First-principles data

Formula & Symmetry & Method & Magnetic moment [μB/atom] \\
\hline
Na2PbIn2O6 & C2/m & DFT (r2SCAN) & 0.00 \\